Simulation summary

crystal, space group, system, theory, result
hexagonal Ti2MoCN2, "P-6m2, no. 187", "oxygen substituting for nitrogen (O_N), substituted fraction x = 1/8", PBEsol, average DOS within approximately ±0.4 eV of the Fermi level 0.587 states/eV per atom
trigonal HfSnS4, "P-3m1, no. 164", "vanadium substituting for tin, substituted fraction x = 1/4", r2SCAN+D3(BJ), M_tot per cell 1.002 μ_B; largest local magnetic moment (spin contribution) 1.071 μ_B